First-principles data

Formula, Space group, Method, Remark, Formation energy [eV/atom]
ScFeGe, "P-62m, No. 189", PW91, doubtful: it includes the strain energy of another functional's geometry, -0.6
B2NAs, "P-6m2, No. 187", PET-OMat-S (machine-learned potential), doubtful: it includes the strain energy of another functional's geometry, 0.7